Relaxed structures from a DFT study of these cases:
- a 2-atom Zn cluster on bare tetragonal W2N(001), of the β-Mo2N type
- a single Zn adatom on bare tetragonal W2N(001), of the β-Mo2N type
- a 3-atom Zn cluster on bare tetragonal W2N(001), of the β-Mo2N type
- a 4-atom Zn cluster on bare tetragonal W2N(001), of the β-Mo2N type
- a 5-atom Zn cluster on bare tetragonal W2N(001), of the β-Mo2N type
- a 6-atom Zn cluster on bare tetragonal W2N(001), of the β-Mo2N type

They can include metastable forms and reference structures, such as a clean host or a free molecule. Learned potentials proposed many of the starting structures, and made any amorphous part.

A slab (N32W64Zn), relaxed in PBEsol with the first 48 atoms held:
97
Lattice="12.1025 0 0 0 12.1025 0 0 0 24.8" pbc="T T F"
W 3.026 0 2
W 9.077 0 2
W 0 3.026 2
W 6.051 3.026 2
W 3.026 6.051 2
W 9.077 6.051 2
W 0 9.077 2
W 6.051 9.077 2
N 4.538 1.513 2.143
N 10.59 1.513 2.143
N 1.513 4.538 2.143
N 7.564 4.538 2.143
N 4.538 7.564 2.143
N 10.59 7.564 2.143
N 1.513 10.59 2.143
N 7.564 10.59 2.143
W 0 0 2.286
W 6.051 0 2.286
W 3.026 3.026 2.286
W 9.077 3.026 2.286
W 0 6.051 2.286
W 6.051 6.051 2.286
W 3.026 9.077 2.286
W 9.077 9.077 2.286
W 1.513 1.513 3.96
W 7.564 1.513 3.96
W 4.538 4.538 3.96
W 10.59 4.538 3.96
W 1.513 7.564 3.96
W 7.564 7.564 3.96
W 4.538 10.59 3.96
W 10.59 10.59 3.96
N 3.026 0 4.103
N 9.077 0 4.103
N 0 3.026 4.103
N 6.051 3.026 4.103
N 3.026 6.051 4.103
N 9.077 6.051 4.103
N 0 9.077 4.103
N 6.051 9.077 4.103
W 4.538 1.513 4.246
W 10.59 1.513 4.246
W 1.513 4.538 4.246
W 7.564 4.538 4.246
W 4.538 7.564 4.246
W 10.59 7.564 4.246
W 1.513 10.59 4.246
W 7.564 10.59 4.246
W 0.004 0.008 6.118
N 1.515 1.511 6.071
N 7.561 1.511 6.066
W 3.018 3.021 6.119
W 9.071 3.027 6.134
N 4.537 4.536 6.066
N 10.584 4.545 6.07
W 6.053 6.045 6.134
W 12.101 6.058 6.134
N 1.514 7.567 6.066
N 7.57 7.558 6.07
W 3.033 9.081 6.118
W 9.083 9.075 6.134
N 4.537 10.592 6.071
N 10.592 10.591 6.066
W 6.047 12.095 6.119
W 3.026 0 6.332
W 9.077 0 6.321
W 6.055 3.029 6.323
W 12.095 3.033 6.319
W 3.026 6.051 6.321
W 9.077 6.051 6.327
W 6.059 9.07 6.318
W 12.099 9.074 6.323
W 4.524 1.499 8.011
W 10.582 1.517 7.969
W 1.509 4.546 7.968
W 7.562 4.536 7.972
W 4.542 7.556 7.968
W 10.592 7.567 7.972
W 1.527 10.604 8.011
W 7.572 10.586 7.968
W 1.512 1.515 8.096
W 7.58 1.527 8.064
W 10.603 4.526 8.068
W 4.553 4.554 8.064
W 1.498 7.549 8.064
W 7.552 7.577 8.068
W 4.54 10.588 8.096
W 10.574 10.575 8.064
N 12.056 0.008 8.271
N 9.075 3.04 8.339
N 3.018 3.072 8.271
N 6.066 6.05 8.339
N 12.088 6.053 8.339
N 3.034 9.03 8.271
N 9.079 9.063 8.339
N 6.098 12.095 8.271
Zn 3.026 0 9.663

A slab (N32W64Zn, net moment 0.7 μB), relaxed in r2SCAN+rVV10 with the first 48 atoms held:
97
Lattice="12.1025 0 0 0 12.1025 0 0 0 24.8" pbc="T T F"
W 3.026 0 2
W 9.077 0 2
W 0 3.026 2
W 6.051 3.026 2
W 3.026 6.051 2
W 9.077 6.051 2
W 0 9.077 2
W 6.051 9.077 2
N 4.538 1.513 2.143
N 10.59 1.513 2.143
N 1.513 4.538 2.143
N 7.564 4.538 2.143
N 4.538 7.564 2.143
N 10.59 7.564 2.143
N 1.513 10.59 2.143
N 7.564 10.59 2.143
W 0 0 2.286
W 6.051 0 2.286
W 3.026 3.026 2.286
W 9.077 3.026 2.286
W 0 6.051 2.286
W 6.051 6.051 2.286
W 3.026 9.077 2.286
W 9.077 9.077 2.286
W 1.513 1.513 3.96
W 7.564 1.513 3.96
W 4.538 4.538 3.96
W 10.59 4.538 3.96
W 1.513 7.564 3.96
W 7.564 7.564 3.96
W 4.538 10.59 3.96
W 10.59 10.59 3.96
N 3.026 0 4.103
N 9.077 0 4.103
N 0 3.026 4.103
N 6.051 3.026 4.103
N 3.026 6.051 4.103
N 9.077 6.051 4.103
N 0 9.077 4.103
N 6.051 9.077 4.103
W 4.538 1.513 4.246
W 10.59 1.513 4.246
W 1.513 4.538 4.246
W 7.564 4.538 4.246
W 4.538 7.564 4.246
W 10.59 7.564 4.246
W 1.513 10.59 4.246
W 7.564 10.59 4.246
W 0.005 0.008 6.114
N 1.513 1.512 6.074
N 7.558 1.51 6.07
W 3.018 3.021 6.114
W 9.066 3.028 6.142
N 4.536 4.532 6.071
N 10.582 4.547 6.076
W 6.054 6.041 6.142
W 12.1 6.062 6.142
N 1.516 7.571 6.07
N 7.572 7.556 6.076
W 3.034 9.082 6.114
W 9.088 9.075 6.142
N 4.538 10.59 6.074
N 10.596 10.592 6.07
W 6.046 12.094 6.114
W 9.077 0 6.335
W 6.056 3.03 6.341
W 12.092 3.036 6.333
W 3.026 6.051 6.335
W 9.077 6.051 6.347
W 6.062 9.066 6.333
W 12.098 9.073 6.341
W 3.026 0 6.35
W 4.519 1.494 8.02
W 10.589 1.518 7.97
W 1.507 4.539 7.97
W 7.559 4.534 7.976
W 4.544 7.564 7.97
W 10.595 7.569 7.976
W 1.532 10.609 8.02
W 7.565 10.584 7.97
W 1.515 1.511 8.107
W 7.598 1.53 8.076
W 10.605 4.523 8.083
W 4.556 4.572 8.076
W 1.495 7.53 8.076
W 7.548 7.58 8.083
W 4.537 10.592 8.107
W 10.556 10.572 8.075
N 12.049 0.006 8.276
N 3.02 3.079 8.277
N 3.031 9.023 8.276
N 6.105 12.097 8.277
N 9.08 3.044 8.37
N 12.084 6.048 8.37
N 6.069 6.055 8.37
N 9.073 9.059 8.37
Zn 3.025 0 9.686

A slab (N32W64Zn), relaxed in RPBE with the first 48 atoms held:
97
Lattice="12.1025 0 0 0 12.1025 0 0 0 24.8" pbc="T T F"
W 3.026 0 2
W 9.077 0 2
W 0 3.026 2
W 6.051 3.026 2
W 3.026 6.051 2
W 9.077 6.051 2
W 0 9.077 2
W 6.051 9.077 2
N 4.538 1.513 2.143
N 10.59 1.513 2.143
N 1.513 4.538 2.143
N 7.564 4.538 2.143
N 4.538 7.564 2.143
N 10.59 7.564 2.143
N 1.513 10.59 2.143
N 7.564 10.59 2.143
W 0 0 2.286
W 6.051 0 2.286
W 3.026 3.026 2.286
W 9.077 3.026 2.286
W 0 6.051 2.286
W 6.051 6.051 2.286
W 3.026 9.077 2.286
W 9.077 9.077 2.286
W 1.513 1.513 3.96
W 7.564 1.513 3.96
W 4.538 4.538 3.96
W 10.59 4.538 3.96
W 1.513 7.564 3.96
W 7.564 7.564 3.96
W 4.538 10.59 3.96
W 10.59 10.59 3.96
N 3.026 0 4.103
N 9.077 0 4.103
N 0 3.026 4.103
N 6.051 3.026 4.103
N 3.026 6.051 4.103
N 9.077 6.051 4.103
N 0 9.077 4.103
N 6.051 9.077 4.103
W 4.538 1.513 4.246
W 10.59 1.513 4.246
W 1.513 4.538 4.246
W 7.564 4.538 4.246
W 4.538 7.564 4.246
W 10.59 7.564 4.246
W 1.513 10.59 4.246
W 7.564 10.59 4.246
N 1.515 1.511 6.136
N 7.561 1.51 6.131
N 4.536 4.535 6.131
N 10.585 4.543 6.136
N 1.515 7.568 6.131
N 7.568 7.56 6.136
N 4.537 10.592 6.136
N 10.593 10.592 6.131
W 0.007 0.009 6.203
W 3.016 3.018 6.203
W 9.072 3.025 6.214
W 6.05 6.046 6.214
W 0.001 6.056 6.214
W 3.035 9.084 6.203
W 9.082 9.078 6.214
W 6.044 12.093 6.203
W 3.026 0 6.427
W 9.077 0 6.407
W 6.05 3.025 6.41
W 12.096 3.032 6.408
W 3.026 6.051 6.407
W 9.077 6.051 6.413
W 0.001 9.078 6.41
W 6.058 9.07 6.408
W 4.522 1.496 8.131
W 10.581 1.519 8.086
W 1.507 4.547 8.086
W 7.56 4.535 8.086
W 4.544 7.556 8.086
W 10.594 7.568 8.086
W 1.53 10.607 8.132
W 7.572 10.584 8.086
W 1.517 1.509 8.209
W 7.581 1.53 8.171
W 10.6 4.528 8.176
W 4.555 4.556 8.171
W 1.496 7.547 8.171
W 7.554 7.574 8.176
W 4.535 10.594 8.209
W 10.572 10.573 8.171
N 12.055 0.006 8.419
N 3.019 3.074 8.419
N 3.032 9.029 8.419
N 6.099 12.096 8.419
N 9.075 3.042 8.499
N 6.067 6.049 8.499
N 12.086 6.053 8.499
N 9.079 9.061 8.499
Zn 3.026 0 9.938

A slab (N32W64Zn2), relaxed in PBEsol with the first 48 atoms held:
98
Lattice="12.1025 0 0 0 12.1025 0 0 0 24.8" pbc="T T F"
W 3.026 0 2
W 9.077 0 2
W 0 3.026 2
W 6.051 3.026 2
W 3.026 6.051 2
W 9.077 6.051 2
W 0 9.077 2
W 6.051 9.077 2
N 4.538 1.513 2.143
N 10.59 1.513 2.143
N 1.513 4.538 2.143
N 7.564 4.538 2.143
N 4.538 7.564 2.143
N 10.59 7.564 2.143
N 1.513 10.59 2.143
N 7.564 10.59 2.143
W 0 0 2.286
W 6.051 0 2.286
W 3.026 3.026 2.286
W 9.077 3.026 2.286
W 0 6.051 2.286
W 6.051 6.051 2.286
W 3.026 9.077 2.286
W 9.077 9.077 2.286
W 1.513 1.513 3.96
W 7.564 1.513 3.96
W 4.538 4.538 3.96
W 10.59 4.538 3.96
W 1.513 7.564 3.96
W 7.564 7.564 3.96
W 4.538 10.59 3.96
W 10.59 10.59 3.96
N 3.026 0 4.103
N 9.077 0 4.103
N 0 3.026 4.103
N 6.051 3.026 4.103
N 3.026 6.051 4.103
N 9.077 6.051 4.103
N 0 9.077 4.103
N 6.051 9.077 4.103
W 4.538 1.513 4.246
W 10.59 1.513 4.246
W 1.513 4.538 4.246
W 7.564 4.538 4.246
W 4.538 7.564 4.246
W 10.59 7.564 4.246
W 1.513 10.59 4.246
W 7.564 10.59 4.246
W 0 0 5.945
N 1.502 1.503 6.074
N 7.562 1.51 6.066
W 3.022 3.015 6.145
W 9.075 3.02 6.137
N 4.532 4.532 6.073
N 10.582 4.543 6.071
W 6.056 6.043 6.128
W 12.099 6.055 6.136
N 1.51 7.569 6.064
N 7.57 7.559 6.074
W 3.051 9.073 6.119
N 4.538 10.592 6.079
N 10.59 10.593 6.079
W 6.046 12.093 6.121
W 9.094 9.089 6.162
W 3.049 0.045 6.329
W 0.005 3.048 6.315
W 6.064 3.035 6.327
W 3.023 6.059 6.32
W 9.075 6.052 6.329
W 6.06 9.076 6.321
W 12.069 9.052 6.315
W 9.064 12.087 6.329
N 0.006 0.002 7.952
W 4.521 1.468 8.036
W 10.613 1.476 7.986
W 7.552 4.541 7.976
W 1.498 4.568 7.97
W 4.55 7.55 7.97
W 10.594 7.547 7.979
W 1.489 10.585 7.964
W 7.546 10.59 7.979
W 7.6 1.55 8.063
W 1.566 1.631 8.11
W 10.587 4.522 8.065
W 4.546 4.569 8.066
W 1.504 7.574 8.058
W 7.556 7.589 8.07
W 4.487 10.609 8.108
W 10.545 10.553 8.108
N 9.081 3.043 8.346
N 3.055 3.116 8.33
N 6.076 6.057 8.342
N 12.091 6.057 8.343
N 3.045 9.017 8.283
N 6.093 12.097 8.27
N 9.069 9.055 8.384
Zn 2.913 12.094 9.681
Zn 0.164 0.071 10.053

A slab (N32W64Zn2), relaxed in PBEsol with the first 48 atoms held:
98
Lattice="12.1025 0 0 0 12.1025 0 0 0 24.8" pbc="T T F"
W 3.026 0 2
W 9.077 0 2
W 0 3.026 2
W 6.051 3.026 2
W 3.026 6.051 2
W 9.077 6.051 2
W 0 9.077 2
W 6.051 9.077 2
N 4.538 1.513 2.143
N 10.59 1.513 2.143
N 1.513 4.538 2.143
N 7.564 4.538 2.143
N 4.538 7.564 2.143
N 10.59 7.564 2.143
N 1.513 10.59 2.143
N 7.564 10.59 2.143
W 0 0 2.286
W 6.051 0 2.286
W 3.026 3.026 2.286
W 9.077 3.026 2.286
W 0 6.051 2.286
W 6.051 6.051 2.286
W 3.026 9.077 2.286
W 9.077 9.077 2.286
W 1.513 1.513 3.96
W 7.564 1.513 3.96
W 4.538 4.538 3.96
W 10.59 4.538 3.96
W 1.513 7.564 3.96
W 7.564 7.564 3.96
W 4.538 10.59 3.96
W 10.59 10.59 3.96
N 3.026 0 4.103
N 9.077 0 4.103
N 0 3.026 4.103
N 6.051 3.026 4.103
N 3.026 6.051 4.103
N 9.077 6.051 4.103
N 0 9.077 4.103
N 6.051 9.077 4.103
W 4.538 1.513 4.246
W 10.59 1.513 4.246
W 1.513 4.538 4.246
W 7.564 4.538 4.246
W 4.538 7.564 4.246
W 10.59 7.564 4.246
W 1.513 10.59 4.246
W 7.564 10.59 4.246
W 6.06 0.009 6.098
N 1.513 1.514 6.06
N 7.564 1.513 6.065
W 3.029 3.034 6.122
W 9.069 3.017 6.098
N 4.538 4.54 6.074
N 10.585 4.534 6.064
W 6.042 6.049 6.122
W 12.096 6.045 6.136
N 1.513 7.565 6.069
N 7.564 7.564 6.059
W 3.032 9.085 6.136
W 9.085 9.081 6.121
N 4.543 10.595 6.063
N 10.591 10.589 6.074
W 12.099 12.093 6.123
W 0.005 3.027 6.317
W 6.043 3.03 6.324
W 3.017 6.057 6.318
W 9.08 6.058 6.317
W 0.008 9.069 6.318
W 6.05 9.072 6.316
W 3.02 12.1 6.317
W 9.083 12.096 6.323
W 4.547 1.524 8.007
W 10.578 1.505 8.007
W 1.507 4.54 7.969
W 7.554 4.53 8.006
W 4.536 7.572 7.968
W 10.591 7.559 7.969
W 1.522 10.585 7.969
W 7.576 10.597 8.006
W 1.51 1.51 8.055
W 7.564 1.511 8.116
W 4.549 4.524 8.098
W 10.622 4.573 8.06
W 1.511 7.562 8.064
W 7.563 7.562 8.054
W 4.507 10.554 8.059
W 10.584 10.608 8.098
N 9.115 3.065 8.221
N 6.013 12.064 8.221
N 2.979 3.043 8.285
N 6.032 6.096 8.284
N 9.097 9.033 8.282
N 0.045 12.084 8.289
N 0.015 6.067 8.353
N 3.01 9.061 8.353
Zn 9.06 0.017 9.676
Zn 6.068 3.009 9.676

A slab (N32W64Zn2), relaxed in PBEsol with the first 48 atoms held:
98
Lattice="12.1025 0 0 0 12.1025 0 0 0 24.8" pbc="T T F"
W 3.026 0 2
W 9.077 0 2
W 0 3.026 2
W 6.051 3.026 2
W 3.026 6.051 2
W 9.077 6.051 2
W 0 9.077 2
W 6.051 9.077 2
N 4.538 1.513 2.143
N 10.59 1.513 2.143
N 1.513 4.538 2.143
N 7.564 4.538 2.143
N 4.538 7.564 2.143
N 10.59 7.564 2.143
N 1.513 10.59 2.143
N 7.564 10.59 2.143
W 0 0 2.286
W 6.051 0 2.286
W 3.026 3.026 2.286
W 9.077 3.026 2.286
W 0 6.051 2.286
W 6.051 6.051 2.286
W 3.026 9.077 2.286
W 9.077 9.077 2.286
W 1.513 1.513 3.96
W 7.564 1.513 3.96
W 4.538 4.538 3.96
W 10.59 4.538 3.96
W 1.513 7.564 3.96
W 7.564 7.564 3.96
W 4.538 10.59 3.96
W 10.59 10.59 3.96
N 3.026 0 4.103
N 9.077 0 4.103
N 0 3.026 4.103
N 6.051 3.026 4.103
N 3.026 6.051 4.103
N 9.077 6.051 4.103
N 0 9.077 4.103
N 6.051 9.077 4.103
W 4.538 1.513 4.246
W 10.59 1.513 4.246
W 1.513 4.538 4.246
W 7.564 4.538 4.246
W 4.538 7.564 4.246
W 10.59 7.564 4.246
W 1.513 10.59 4.246
W 7.564 10.59 4.246
W 6.061 0.002 6.119
N 1.516 1.515 6.066
N 7.564 1.512 6.072
W 3.028 3.036 6.118
W 9.075 3.016 6.119
N 4.538 4.539 6.071
N 10.587 4.535 6.066
W 6.041 6.049 6.117
W 12.095 6.053 6.136
N 1.506 7.57 6.07
N 7.562 7.561 6.065
W 3.024 9.084 6.136
W 9.079 9.069 6.136
N 4.541 10.592 6.066
N 10.596 10.583 6.07
W 0.008 12.1 6.136
W 0 3.026 6.322
W 6.051 3.025 6.324
W 3.019 6.058 6.318
W 9.089 6.063 6.32
W 0 9.077 6.327
W 6.051 9.076 6.322
W 3.014 12.091 6.32
W 9.085 12.095 6.317
W 4.559 1.533 8.012
W 10.593 1.51 7.969
W 1.509 4.541 7.969
W 7.543 4.519 8.012
W 4.537 7.567 7.969
W 10.586 7.559 7.975
W 1.517 10.594 7.975
W 7.567 10.587 7.969
W 1.497 1.493 8.064
W 7.553 1.524 8.095
W 4.552 4.522 8.098
W 10.606 4.557 8.064
W 1.527 7.551 8.068
W 7.586 7.581 8.063
W 4.52 10.573 8.064
W 10.576 10.603 8.068
N 2.979 3.032 8.268
N 9.123 3.019 8.271
N 0 6.066 8.34
N 6.044 6.097 8.266
N 3.011 9.077 8.341
N 9.092 9.077 8.341
N 0.001 12.088 8.341
N 6.058 12.057 8.271
Zn 6.049 3.028 9.708
Zn 6.233 2.847 12.189

A slab (N32W64Zn2, net moment 0.1 μB), relaxed in r2SCAN+rVV10 with the first 48 atoms held:
98
Lattice="12.1025 0 0 0 12.1025 0 0 0 24.8" pbc="T T F"
W 3.026 0 2
W 9.077 0 2
W 0 3.026 2
W 6.051 3.026 2
W 3.026 6.051 2
W 9.077 6.051 2
W 0 9.077 2
W 6.051 9.077 2
N 4.538 1.513 2.143
N 10.59 1.513 2.143
N 1.513 4.538 2.143
N 7.564 4.538 2.143
N 4.538 7.564 2.143
N 10.59 7.564 2.143
N 1.513 10.59 2.143
N 7.564 10.59 2.143
W 0 0 2.286
W 6.051 0 2.286
W 3.026 3.026 2.286
W 9.077 3.026 2.286
W 0 6.051 2.286
W 6.051 6.051 2.286
W 3.026 9.077 2.286
W 9.077 9.077 2.286
W 1.513 1.513 3.96
W 7.564 1.513 3.96
W 4.538 4.538 3.96
W 10.59 4.538 3.96
W 1.513 7.564 3.96
W 7.564 7.564 3.96
W 4.538 10.59 3.96
W 10.59 10.59 3.96
N 3.026 0 4.103
N 9.077 0 4.103
N 0 3.026 4.103
N 6.051 3.026 4.103
N 3.026 6.051 4.103
N 9.077 6.051 4.103
N 0 9.077 4.103
N 6.051 9.077 4.103
W 4.538 1.513 4.246
W 10.59 1.513 4.246
W 1.513 4.538 4.246
W 7.564 4.538 4.246
W 4.538 7.564 4.246
W 10.59 7.564 4.246
W 1.513 10.59 4.246
W 7.564 10.59 4.246
W 0 0 5.916
N 1.492 1.494 6.085
N 7.558 1.506 6.07
W 9.073 3.018 6.143
N 4.528 4.527 6.078
N 10.579 4.543 6.076
W 6.058 6.04 6.13
W 12.1 6.057 6.142
N 1.51 7.57 6.066
N 7.57 7.558 6.08
W 3.054 9.074 6.113
N 4.537 10.591 6.082
N 10.596 10.597 6.089
W 6.044 12.095 6.115
W 3.022 3.011 6.153
W 9.097 9.091 6.172
W 6.064 3.037 6.345
W 0.003 3.051 6.332
W 3.023 6.059 6.333
W 9.074 6.051 6.347
W 12.06 9.043 6.331
W 6.066 9.076 6.337
W 9.063 12.085 6.347
W 3.06 0.058 6.35
N 0.014 0.001 7.924
W 10.619 1.466 7.989
W 7.551 4.542 7.981
W 1.497 4.569 7.975
W 4.551 7.549 7.971
W 10.594 7.545 7.984
W 1.486 10.581 7.964
W 7.542 10.592 7.984
W 4.521 1.46 8.054
W 7.611 1.564 8.076
W 1.58 1.656 8.127
W 10.588 4.522 8.077
W 4.55 4.582 8.079
W 1.504 7.574 8.068
W 7.559 7.599 8.083
W 10.538 10.548 8.128
W 4.483 10.616 8.122
N 6.101 -0.001 8.274
N 3.051 9.011 8.285
N 9.091 3.05 8.372
N 3.073 3.136 8.36
N 6.088 6.064 8.363
N 12.092 6.058 8.368
N 9.069 9.053 8.42
Zn 2.898 12.088 9.693
Zn 0.165 0.047 10.028

A slab (N32W64Zn2), relaxed in RPBE with the first 48 atoms held:
98
Lattice="12.1025 0 0 0 12.1025 0 0 0 24.8" pbc="T T F"
W 3.026 0 2
W 9.077 0 2
W 0 3.026 2
W 6.051 3.026 2
W 3.026 6.051 2
W 9.077 6.051 2
W 0 9.077 2
W 6.051 9.077 2
N 4.538 1.513 2.143
N 10.59 1.513 2.143
N 1.513 4.538 2.143
N 7.564 4.538 2.143
N 4.538 7.564 2.143
N 10.59 7.564 2.143
N 1.513 10.59 2.143
N 7.564 10.59 2.143
W 0 0 2.286
W 6.051 0 2.286
W 3.026 3.026 2.286
W 9.077 3.026 2.286
W 0 6.051 2.286
W 6.051 6.051 2.286
W 3.026 9.077 2.286
W 9.077 9.077 2.286
W 1.513 1.513 3.96
W 7.564 1.513 3.96
W 4.538 4.538 3.96
W 10.59 4.538 3.96
W 1.513 7.564 3.96
W 7.564 7.564 3.96
W 4.538 10.59 3.96
W 10.59 10.59 3.96
N 3.026 0 4.103
N 9.077 0 4.103
N 0 3.026 4.103
N 6.051 3.026 4.103
N 3.026 6.051 4.103
N 9.077 6.051 4.103
N 0 9.077 4.103
N 6.051 9.077 4.103
W 4.538 1.513 4.246
W 10.59 1.513 4.246
W 1.513 4.538 4.246
W 7.564 4.538 4.246
W 4.538 7.564 4.246
W 10.59 7.564 4.246
W 1.513 10.59 4.246
W 7.564 10.59 4.246
W 0.002 0.001 6.027
N 1.504 1.505 6.134
N 7.561 1.509 6.129
N 4.533 4.532 6.139
N 10.583 4.543 6.135
N 1.513 7.568 6.127
N 7.57 7.564 6.141
N 4.539 10.592 6.141
N 10.593 10.595 6.142
W 3.021 3.014 6.228
W 9.078 3.018 6.215
W 6.056 6.045 6.209
W -0.001 6.053 6.214
W 3.05 9.079 6.203
W 9.093 9.09 6.24
W 6.045 12.09 6.206
W 3.051 0.039 6.419
W 0.004 3.045 6.402
W 6.064 3.035 6.413
W 3.025 6.058 6.405
W 9.075 6.051 6.416
W 6.062 9.076 6.412
W 12.078 9.058 6.402
W 9.067 12.091 6.416
N 0.008 0.003 8.073
W 10.604 1.48 8.104
W 7.551 4.54 8.091
W 1.498 4.564 8.085
W 4.552 7.549 8.087
W 10.596 7.55 8.091
W 1.493 10.587 8.085
W 7.55 10.588 8.095
W 4.517 1.469 8.154
W 1.567 1.613 8.218
W 7.596 1.552 8.168
W 10.586 4.525 8.171
W 4.549 4.569 8.174
W 1.504 7.57 8.162
W 7.557 7.584 8.179
W 10.543 10.549 8.216
W 4.489 10.613 8.222
N 3.043 9.016 8.429
N 6.099 12.099 8.414
N 9.08 3.046 8.502
N 3.054 3.115 8.477
N 6.078 6.056 8.507
N 12.091 6.056 8.497
N 9.068 9.05 8.539
Zn 2.923 12.092 9.931
Zn 0.1 0.075 10.288

A slab (N32W64Zn2, net moment 0.6 μB), relaxed in r2SCAN+rVV10 with the first 48 atoms held:
98
Lattice="12.1025 0 0 0 12.1025 0 0 0 24.8" pbc="T T F"
W 3.026 0 2
W 9.077 0 2
W 0 3.026 2
W 6.051 3.026 2
W 3.026 6.051 2
W 9.077 6.051 2
W 0 9.077 2
W 6.051 9.077 2
N 4.538 1.513 2.143
N 10.59 1.513 2.143
N 1.513 4.538 2.143
N 7.564 4.538 2.143
N 4.538 7.564 2.143
N 10.59 7.564 2.143
N 1.513 10.59 2.143
N 7.564 10.59 2.143
W 0 0 2.286
W 6.051 0 2.286
W 3.026 3.026 2.286
W 9.077 3.026 2.286
W 0 6.051 2.286
W 6.051 6.051 2.286
W 3.026 9.077 2.286
W 9.077 9.077 2.286
W 1.513 1.513 3.96
W 7.564 1.513 3.96
W 4.538 4.538 3.96
W 10.59 4.538 3.96
W 1.513 7.564 3.96
W 7.564 7.564 3.96
W 4.538 10.59 3.96
W 10.59 10.59 3.96
N 3.026 0 4.103
N 9.077 0 4.103
N 0 3.026 4.103
N 6.051 3.026 4.103
N 3.026 6.051 4.103
N 9.077 6.051 4.103
N 0 9.077 4.103
N 6.051 9.077 4.103
W 4.538 1.513 4.246
W 10.59 1.513 4.246
W 1.513 4.538 4.246
W 7.564 4.538 4.246
W 4.538 7.564 4.246
W 10.59 7.564 4.246
W 1.513 10.59 4.246
W 7.564 10.59 4.246
W 6.062 0.003 6.12
N 1.517 1.516 6.07
N 7.565 1.512 6.078
W 3.029 3.037 6.118
W 9.074 3.015 6.12
N 4.538 4.539 6.077
N 10.585 4.535 6.071
W 6.04 6.048 6.117
W 12.094 6.053 6.14
N 1.505 7.571 6.075
N 7.561 7.56 6.07
W 3.025 9.085 6.14
W 9.078 9.068 6.14
N 4.542 10.594 6.071
N 10.597 10.582 6.075
W 0.009 12.101 6.14
W 0 3.026 6.338
W 6.051 3.025 6.343
W 3.017 6.06 6.334
W 9.088 6.061 6.338
W 0 9.077 6.344
W 6.051 9.076 6.338
W 3.015 12.092 6.338
W 9.087 12.093 6.334
W 4.559 1.533 8.019
W 10.593 1.509 7.971
W 1.509 4.542 7.972
W 7.543 4.519 8.019
W 4.536 7.567 7.972
W 10.586 7.559 7.976
W 1.517 10.594 7.976
W 7.567 10.587 7.971
W 1.495 1.494 8.076
W 7.554 1.523 8.111
W 4.551 4.523 8.113
W 10.608 4.556 8.077
W 1.528 7.55 8.081
W 7.585 7.583 8.076
W 4.52 10.571 8.077
W 10.576 10.604 8.081
N 2.976 3.032 8.281
N 9.126 3.019 8.284
N 6.044 6.101 8.278
N 6.058 12.053 8.284
N 0 6.067 8.366
N 3.01 9.077 8.366
N 9.093 9.077 8.367
N 0 12.087 8.366
Zn 6.05 3.028 9.723
Zn 6.24 2.84 12.2

A slab (N32W64Zn2), relaxed in RPBE with the first 48 atoms held:
98
Lattice="12.1025 0 0 0 12.1025 0 0 0 24.8" pbc="T T F"
W 3.026 0 2
W 9.077 0 2
W 0 3.026 2
W 6.051 3.026 2
W 3.026 6.051 2
W 9.077 6.051 2
W 0 9.077 2
W 6.051 9.077 2
N 4.538 1.513 2.143
N 10.59 1.513 2.143
N 1.513 4.538 2.143
N 7.564 4.538 2.143
N 4.538 7.564 2.143
N 10.59 7.564 2.143
N 1.513 10.59 2.143
N 7.564 10.59 2.143
W 0 0 2.286
W 6.051 0 2.286
W 3.026 3.026 2.286
W 9.077 3.026 2.286
W 0 6.051 2.286
W 6.051 6.051 2.286
W 3.026 9.077 2.286
W 9.077 9.077 2.286
W 1.513 1.513 3.96
W 7.564 1.513 3.96
W 4.538 4.538 3.96
W 10.59 4.538 3.96
W 1.513 7.564 3.96
W 7.564 7.564 3.96
W 4.538 10.59 3.96
W 10.59 10.59 3.96
N 3.026 0 4.103
N 9.077 0 4.103
N 0 3.026 4.103
N 6.051 3.026 4.103
N 3.026 6.051 4.103
N 9.077 6.051 4.103
N 0 9.077 4.103
N 6.051 9.077 4.103
W 4.538 1.513 4.246
W 10.59 1.513 4.246
W 1.513 4.538 4.246
W 7.564 4.538 4.246
W 4.538 7.564 4.246
W 10.59 7.564 4.246
W 1.513 10.59 4.246
W 7.564 10.59 4.246
N 1.516 1.516 6.131
N 7.564 1.513 6.137
N 4.539 4.538 6.135
N 10.587 4.535 6.131
N 1.508 7.569 6.136
N 7.561 7.561 6.13
N 4.542 10.593 6.131
N 10.595 10.585 6.136
W 0.006 0.001 6.214
W 6.063 0.006 6.202
W 3.032 3.038 6.201
W 9.071 3.014 6.202
W 6.039 6.045 6.2
W 12.097 6.05 6.214
W 3.027 9.082 6.215
W 9.076 9.071 6.214
W 0 3.026 6.409
W 6.051 3.025 6.421
W 3.019 6.059 6.408
W 9.082 6.057 6.408
W 0 9.077 6.413
W 6.051 9.076 6.408
W 3.02 12.097 6.408
W 9.085 12.095 6.408
W 4.56 1.534 8.132
W 10.596 1.508 8.086
W 1.507 4.543 8.087
W 7.542 4.518 8.132
W 4.534 7.569 8.087
W 10.586 7.559 8.087
W 1.517 10.594 8.087
W 7.569 10.584 8.086
W 1.498 1.493 8.17
W 7.551 1.527 8.208
W 4.554 4.521 8.211
W 10.605 4.557 8.171
W 1.524 7.553 8.176
W 7.585 7.58 8.17
W 4.52 10.574 8.171
W 10.578 10.601 8.176
N 2.977 3.031 8.416
N 9.125 3.02 8.42
N 6.046 6.099 8.414
N 6.057 12.055 8.42
N 12.101 6.067 8.498
N 3.01 9.079 8.499
N 9.093 9.075 8.499
N 0.002 12.086 8.499
Zn 6.048 3.029 9.97
Zn 6.252 2.825 12.591
